{"compound": "orthorhombic AlNi2La5", "space_group": "Fmmm", "system": "Cu_Ni defect, 1 in every 8 substituted", "method": "DFT-LDA", "remark": "doubtful: it includes the strain energy of another functional's geometry", "substitution energy [eV]": 0.1}
{"compound": "Ba2BiSbO6", "space_group": "C2/m", "system": "Zn substituting for Bi, 1 in 4", "method": "GAM", "remark": "doubtful: it includes the strain energy of another functional's geometry", "substitution energy [eV]": 1.1}
{"compound": "rhombohedral Ga3ZnZr2", "space_group": "R-3m", "system": "Hf_Zr defect, 1 in every 8 substituted", "method": "GGA-PBEsol", "substitution energy [eV]": 0.4}
{"compound": "AgNCO", "space_group": "P21/m", "system": "Hg substituting for Ag, 1 in 8", "method": "rVV10", "substitution energy [eV]": 0.9}
{"compound": "Nb3S4", "space_group": "P63/m", "system": "Ti substituting for Nb, 1 in 12", "method": "optB88-vdW", "remark": "doubtful: it includes the strain energy of another functional's geometry", "substitution energy [eV]": -0.7}
{"compound": "SrTa4O11", "space_group": "P6322", "system": "Bi substituting for Ta (site 1 of 2), 1 in 8", "method": "MACE-MPA-0+D3(BJ) (machine-learned potential)", "substitution energy [eV]": 7.4}
{"compound": "hexagonal GeO2", "system": "Pt_Ge defect, 1 in every 9 substituted", "method": "r²SCAN", "substitution energy [eV]": 6.8}
{"compound": "monoclinic AgAuS4", "space_group": "P2/c", "system": "Se_S defect (site 1 of 2), 1 in every 16 substituted", "method": "r²SCAN", "substitution energy [eV]": 0.0}
{"compound": "GaMo2C MAX phase", "space_group": "P63/mmc", "system": "Si_C defect, 1 in every 8 substituted", "method": "GGA-PBEsol", "substitution energy [eV]": 2.2}
{"compound": "orthorhombic Pb3O4", "space_group": "Pbam", "system": "In_Pb defect (site 1 of 2), 1 in every 12 substituted", "method": "rev-vdW-DF2", "remark": "doubtful: it includes the strain energy of another functional's geometry", "substitution energy [eV]": -0.6}
{"compound": "monoclinic Pt3Ba", "space_group": "C2/m", "system": "Ca_Ba defect (20-fold site), 1 in every 9 substituted", "method": "MACE-MPA-0 (machine-learned potential)", "substitution energy [eV]": -0.1}
{"compound": "C15 V2Ta", "system": "Au_V defect, 1 in every 16 substituted", "method": "GGA-PBEsol", "substitution energy [eV]": -0.9}
{"compound": "Mo4As3P", "space_group": "Pm", "system": "Sb substituting for As (site 1 of 3), 1 in 12", "method": "r²SCAN", "substitution energy [eV]": 1.3}
{"compound": "15R-SiC", "system": "Nb_Si defect (site 2 of 5), 1 in every 20 substituted", "method": "MACE-MPA-0 (machine-learned potential)", "substitution energy [eV]": 2.8}
{"compound": "tetragonal PdVNb6", "space_group": "I4/mmm", "system": "Ni_Pd defect, 1 in every 4 substituted", "method": "GGA-PBEsol", "substitution energy [eV]": 0.4}
{"compound": "monoclinic Si", "space_group": "P21/m", "system": "Ga_Si defect (site 6 of 9), 1 in every 36 substituted", "method": "DFT-LDA", "remark": "doubtful: it includes the strain energy of another functional's geometry", "substitution energy [eV]": 0.8}